Computed values

TlHCl (I4/mmm) was studied in PET-MAD-S 1.6 (machine-learned potential), where its energy of formation equals -0.76 eV per atom.
NbPt (P4/mmm) was studied in TPSS, where its energy of formation equals -0.66 eV per atom.